First-principles data

compound, space group, case, theory, remark, result, lab value
ZrTiCo2Cu2In2, P-4m2, -0.8% biaxial strain in the (110) plane, PBEsol, -, N(E) within ~0.2 eV of EF 0.910 states/eV per atom; strain energy Es 0.985 meV atom⁻¹; mean in-plane stress (negative in compression) -1.273 GPa, -
anti-CdI2-type Ta₂C, -, -, LDA, doubtful: it includes the strain energy of another functional's geometry, E_f -0.63 eV/atom, formation enthalpy = -197.5 kJ/mol (298 K)